Simulation summary

Compound & Symmetry & Case & Theory & Remark & Result \\
\hline
iridium (Ir) & Fm$\bar{3}$m & suspended (110)-oriented film, 1.09 nm in thickness,, 8 atomic layers, with 9.5 F atoms/nm² adsorbed in an ordered layer on the top face & RPBE on rescaled r2SCAN geometries & functionals differ widely on its moments & density of states at the Fermi level (per atom of the conductor) 1.26 states/(eV atom) \\
dimolybdenum nitride (Mo$_{2}$N) & I4$_{1}$/amd & randomly distributed substitutional O on N sites, 12.0 per 100 lattice sites, or 36% of the N sites & DFT (PBEsol) & the perfect host distorts too; even the perfect host changes shape in PBEsol, so it may not keep this structure; a cell changed shape, which a film might not allow & density of states at the Fermi level 0.68 states/(eV atom) \\
wolfram (W) & Im$\bar{3}$m & randomly distributed substitutional Si on W sites, 12.0 per 100 lattice sites & DFT (PBEsol) & - & density of states at the Fermi level 0.45 states/(eV atom) \\
niobium monoarsenide (NbAs) & I4$_{1}$md & unsupported Ø 1.25 nm nanowire with [100] axial orientation, made, 24 atoms per repeat, as Nb12As12 & PBEsol on rescaled r2SCAN geometries & partly reconstructed from the ideal cut; functionals differ widely on its moments; its moments gain little, and may vanish with more k-points & density of states at the Fermi level 0.744 states/(eV atom) \\
elemental silver (Ag) & Fm$\bar{3}$m & unsupported Ø 0.98 nm nanowire with [111] axial orientation, made, 31 atoms per repeat & RPBE on rescaled r2SCAN geometries & - & density of states at the Fermi level 0.383 states/(eV atom) \\
rhodium aluminide (RhAl) & Pm$\bar{3}$m & randomly distributed substitutional Cu on Al sites, 2.8 per 100 lattice sites, or 6% of the Al sites & LDA on PBEsol geometries & - & density of states at the Fermi level 0.15 states/(eV atom) \\
niobium disilicide (NbSi$_{2}$) & P6$_{2}$22 & random distribution of niobium vacancies, 5.8 per 100 lattice sites, or 17% of the Nb sites & DFT (PBEsol) & - & density of states at the Fermi level 0.32 states/(eV atom) \\
gold (Au) & Fm$\bar{3}$m & suspended (111)-oriented film, 0.48 nm in thickness,, 2 atomic layers & RPBE on rescaled r2SCAN geometries & - & density of states at the Fermi level 0.326 states/(eV atom) \\
cobalt monosilicide (CoSi) & P2$_{1}$3 & suspended (100)-oriented film, 0.66 nm in thickness,, 12 atomic layers, both faces Co/Si-terminated and cut 0.87 Å above the next Co/Si layer, with 5.2 N atoms/nm² adsorbed in an ordered layer on the top face & DFT (r2SCAN) & magnetic here, unlike the bulk, perhaps spuriously; functionals differ widely on its moments & density of states at the Fermi level (per atom of the conductor) 0.308 states/(eV atom) \\
AlCu$_{3}$ & Pmmn & randomly distributed substitutional Cu on Al sites, 6.2 per 100 lattice sites, or 25% of the Al sites & r2SCAN on PBEsol geometries & - & density of states at the Fermi level 0.28 states/(eV atom) \\
a-Mo$_{35}$Al$_{65}$ & - & melt-quenched & DFT (PBEsol) & a learned potential made the glass & density of states at the Fermi level 0.49 states/(eV atom) \\
metallic rhodium (Rh) & Fm$\bar{3}$m & unsupported Ø 0.44 nm nanowire with [110] axial orientation, made, 3 atoms per repeat & RPBE on rescaled r2SCAN geometries & the relaxation wasn't fully converged & density of states at the Fermi level 1.56 states/(eV atom) \\
cobalt disilicide (CoSi$_{2}$) & Fm$\bar{3}$m & suspended (110)-oriented film, 0.75 nm in thickness,, 4 atomic layers, with 5 H atoms/nm² adsorbed in an ordered layer on the top face & DFT (r2SCAN) & - & density of states at the Fermi level (per atom of the conductor) 0.527 states/(eV atom) \\
Co & P63/mmc & free-standing 0.2 nm thick (0001) film, 1 atomic layer & RPBE on rescaled PBEsol geometries & - & density of states at the Fermi level 2.06 states/(eV atom) \\
AlIr & Pm$\bar{3}$m & randomly distributed substitutional F on Ir sites, 2.8 per 100 lattice sites, or 6% of the Ir sites & r2SCAN on PBEsol geometries & many defects may have changed form on relaxing & density of states at the Fermi level 0.14 states/(eV atom) \\
titanium mononitride (TiN) & Fm$\bar{3}$m & randomly distributed substitutional C on N sites, 2.9 per 100 lattice sites, or 6% of the N sites & DFT (PBEsol) & - & density of states at the Fermi level 0.38 states/(eV atom) \\